We ran r²SCAN+D3(BJ) on a free-standing 2D crystal of Ga2SeS (P2/m, monoclinic) (2 layers) and found that its average nearest-neighbor distance is 2.364 angstrom, its thickness between the outermost atoms is 12.74 angstrom and its average interlayer spacing is 7.912 angstrom. When the RhAgRb2Cl6(110) surface (Fm-3m, cubic) (7.0 Å film) is calculated with r²SCAN, the average nearest-neighbor distance is 2.587 angstrom, the film thickness measured between the outermost atomic centers is 6.734 angstrom and the min. internuclear distance is 2.307 angstrom. When the (001) surface of Pt7Ag4 (C2/m) (20.1 Å film) is calculated with r²SCAN, the average nearest-neighbor distance is 2.719 angstrom, the film thickness measured between the outermost atomic centers is 19.49 angstrom and the min. internuclear distance is 2.649 angstrom. We ran r²SCAN on the (001) surface of Pt2Pd4In (C2/m) (12.5 Å film) and found that its average nearest-neighbor distance is 2.705 angstrom, its film thickness measured between the outermost atomic centers is 11.22 angstrom and its min. internuclear distance is 2.647 angstrom. When the Ga3VNb4(101) surface (I4/mcm, tetragonal) (8.9 Å film) is calculated with r²SCAN, the average nearest-neighbor distance is 2.606 angstrom, the film thickness measured between the outermost atomic centers is 7.573 angstrom and the min. internuclear distance is 2.315 angstrom. We ran HSE06 on the (010) surface of KTlO (C2/m) (5.4 Å film) and found that its average nearest-neighbor distance is 2.331 angstrom, its film thickness measured between the outermost atomic centers is 3.809 angstrom and its min. internuclear distance is 2.169 angstrom. When the Bi2TiHf3P2(11-20) surface (P3m1, trigonal) (3.8 Å film) is calculated with r²SCAN, the average nearest-neighbor distance is 2.581 angstrom, the film thickness measured between the outermost atomic centers is 3.531 angstrom and the min. internuclear distance is 2.402 angstrom. When the Sn2Au2CuAg(110) surface (Cmme, orthorhombic) (8.0 Å film) is calculated with r²SCAN, the average nearest-neighbor distance is 2.685 angstrom, the film thickness measured between the outermost atomic centers is 5.904 angstrom and the min. internuclear distance is 2.634 angstrom. We ran r²SCAN+D3(BJ) on a free-standing 2D crystal of RhFeSe2 (P-4m2, tetragonal) (3 layers) and found that its average nearest-neighbor distance is 2.358 angstrom, its thickness between the outermost atoms is 13.48 angstrom and its average interlayer spacing is 5.338 angstrom. When the BiYO4(010) surface (C2/c, monoclinic) (16.6 Å film) is calculated with HSE06, the average nearest-neighbor distance is 2.049 angstrom, the film thickness measured between the outermost atomic centers is 15.96 angstrom and the min. internuclear distance is 1.981 angstrom. When the InAuSb(110) surface (F-43m, cubic) (7.1 Å film) is calculated with r²SCAN, the average nearest-neighbor distance is 2.834 angstrom, the film thickness measured between the outermost atomic centers is 4.965 angstrom and the min. internuclear distance is 2.740 angstrom. We ran r²SCAN on the V2O3(100) surface (C2/m, monoclinic) (19.9 Å film) and found that its average nearest-neighbor distance is 1.914 angstrom, its film thickness measured between the outermost atomic centers is 19.14 angstrom and its min. internuclear distance is 1.776 angstrom. We ran HSE06 on the (010) surface of CuGeNO (Pmc21) (13.5 Å film) and found that its average nearest-neighbor distance is 1.824 angstrom, its film thickness measured between the outermost atomic centers is 10.37 angstrom and its min. internuclear distance is 1.757 angstrom. We ran HSE06 on the thortveitite-type Ca2As2O7(110) surface (C2/m, monoclinic) (11.1 Å film) and found that its average nearest-neighbor distance is 1.783 angstrom, its film thickness measured between the outermost atomic centers is 9.965 angstrom and its min. internuclear distance is 1.655 angstrom. We ran r²SCAN on the GaMnSi(110) surface (I4/mmm, tetragonal) (8.3 Å film) (remark: doubtful) and found that its average nearest-neighbor distance is 2.389 angstrom, its film thickness measured between the outermost atomic centers is 6.446 angstrom and its min. internuclear distance is 2.329 angstrom. We ran PBEsol on a thin film exposing the (100) face of Ni3IrB2 (about 11 Å thick ({111} on the underlying cubic axes), with Pd for the outermost Ir) and found that its average nearest-neighbor distance is 2.064 angstrom, its thickness between the outermost atoms is 10.01 angstrom and its nearest-neighbor distance between a substituted site and the rest of the film is 2.190 angstrom.